Computed values

* KCaBi (space group P4/nmm, No. 129): r2SCAN density 3.90 g/cm³, energy above competing phases -76 meV/atom, cohesive energy 2.62 eV/atom
* Ag2PdI4 (space group Cmce, No. 64): r²SCAN+rVV10 hole mass in the heaviest direction 0.84 mₑ, holes' distance to the next band at their edge 0.34 eV, electrons' least distance to the next band, among the states near their edge 0.00 eV, holes' least distance to the next band, among the states near their edge 0.26 eV, greatest mass of either carrier in any direction 1.88 mₑ, greater of the two carriers' density-of-states masses 4.21 mₑ
* Hg2SeS (space group R3m, No. 160): HSE06+D3 net moment 0.00 μB/atom
* Ag4SbSe4Br (space group I-4, No. 82): r2SCAN least direct gap in r2SCAN, from whose bands the model starts 0.82 eV
* MoSi2-type Zr2Pd (space group I4/mmm): PBEsol ratio of the highest to the lowest resistivity by direction 1.09, phonon-limited resistivity at 300 K along the best direction 19.89 μΩ cm, resistivity at 300 K of a square wire 8 nm wide 36.7 μΩ cm
* MoSe2 (space group C2/m, No. 12): r²SCAN+rVV10 energy of formation -0.64 eV/atom; vs experiment: MoSe2 (P63/mmc): formation enthalpy -234.4 kJ/mol (298 K, fluorine combustion calorimetry)
* KBi3O4I2 (space group Cm, No. 8): HSE06 theoretical band gap 2.71 eV
* rock-salt AgBr (space group Fm-3m): an optimally tuned hybrid (PBE-based) tuned share of exact exchange at short range 36.0 %, spread of the Wannier function that it's tuned on 1.88 Å²
* MgMoB4 (space group Cmmm): r2SCAN volume 9.7 Å³/atom
* CaRe2O8 (space group P4/nnc): r2SCAN volume 18.0 Å³/atom
* Ba3Ti2GeO9 (space group P-3m1, No. 164): r2SCAN energy of formation -3.06 eV/atom
* Tl2I3Br (space group Cmcm, No. 63): r²SCAN+rVV10 theoretical band gap 1.36 eV
* Li2ZrS3 (space group P-1, No. 2): r2SCAN density 3.13 g/cm³, energy above competing phases 22 meV/atom, cohesive energy 4.66 eV/atom
* LiCdIn (space group P-6m2, No. 187): r2SCAN volume 21.9 Å³/atom
* LaSBr (space group P-62m): HSE06 theoretical least direct gap 2.42 eV
* Ca3Pd2PtP3 (space group P-62m, No. 189): r²SCAN, for the best-conducting or the mean polarisation energy of the lowest plasmon for the best-conducting or the mean polarisation 3.69 eV